Simulation summary

compound  symmetry  case  functional  result  lab value
CsBrCl  I4/mmm  -  HSE  theoretical smallest direct band-gap energy E_g,dir 3.30 eV  -
SrCaP4O12  C2  -  HSE  theoretical smallest direct band-gap energy E_g,dir 7.41 eV; theoretical density 2.82 g/cc; decomposition energy ΔE_d (compound minus competing phases) 24 meV/atom  -
KNaTiO3  C2/c  -  HSE  theoretical smallest direct band-gap energy E_g,dir 5.52 eV; theoretical density 3.04 g/cc  -
CsRb3O2  R-3m  -  HSE  theoretical smallest direct band-gap energy E_g,dir 1.97 eV; theoretical density 3.69 g/cc; decomposition energy ΔE_d (compound minus competing phases) 12 meV/atom  -
LiMnSb  P4/nmm  -  r²SCAN  theoretical smallest direct band-gap energy E_g,dir 1.52 eV  -
Li4SbS2I3  P2_1  -  HSE  theoretical smallest direct band-gap energy E_g,dir 2.89 eV  -
chalcopyrite CuInSe2  -  -  HSE06+D3  theoretical smallest direct band-gap energy E_g,dir 0.93 eV; theoretical density 5.88 g/cc; decomposition energy ΔE_d (compound minus competing phases) -55 meV/atom  band gap = 1.04 eV (298 K), density = 5.75 g/cm³
Cr7Se9Br3  P1  -  r²SCAN  theoretical smallest direct band-gap energy E_g,dir 0.37 eV  -
Sr2AsCl  R-3m  -  HSEsol  theoretical smallest direct band-gap energy E_g,dir 2.00 eV; theoretical density 3.91 g/cc; decomposition energy ΔE_d (compound minus competing phases) 14 meV/atom  -
CaMgCu2As2  P-3m1  -  HSE  theoretical smallest direct band-gap energy E_g,dir 0.85 eV  -
Cs2HfF6  P-3m1  -  r²SCAN  theoretical smallest direct band-gap energy E_g,dir 8.27 eV  -
Tl3Mo2F9  R3m  -  r²SCAN+U  theoretical smallest direct band-gap energy E_g,dir 3.76 eV  -
Ba(IO3)2  Pa-3  -  HSEsol  theoretical smallest direct band-gap energy E_g,dir 5.25 eV; theoretical band gap with SOC 4.98 eV; theoretical density 3.98 g/cc; decomposition energy ΔE_d (compound minus competing phases) 93 meV/atom  Ba(IO3)2 (C2/c): density = 5.23 g/cm³ (293 K)
Cu2AlBSe4  I-4  -  HSE  theoretical smallest direct band-gap energy E_g,dir 2.64 eV  -
Hf2NbO6Br  Cmcm  -  HSE  theoretical smallest direct band-gap energy E_g,dir 1.92 eV  -
BaB2S4  Cc  -  HSE  theoretical smallest direct band-gap energy E_g,dir 3.77 eV  -
Be4SiN4  P3m1  -  r²SCAN  theoretical smallest direct band-gap energy E_g,dir 3.85 eV  -
SrHgCdF6  Imm2  -  HSE  theoretical smallest direct band-gap energy E_g,dir 4.59 eV  -
BaFeO3  C2/c  -  r²SCAN+U  theoretical smallest direct band-gap energy E_g,dir 1.85 eV  -
OsSbTe  P2_1/c  -  HSE  theoretical smallest direct band-gap energy E_g,dir 1.78 eV  -
K2LiScH6  Fm-3m  NSP calculation  r²SCAN  theoretical smallest direct band-gap energy E_g,dir 3.50 eV  -
LuScCl3  C2/m  -  HSEsol  theoretical smallest direct band-gap energy E_g,dir 1.23 eV; theoretical density 4.71 g/cc  -
Rb3Au3Bi2  R-3m  -  HSE  theoretical smallest direct band-gap energy E_g,dir 1.63 eV  -
AcBiFe2O6  Imm2  -  r²SCAN+U  theoretical smallest direct band-gap energy E_g,dir 2.64 eV  -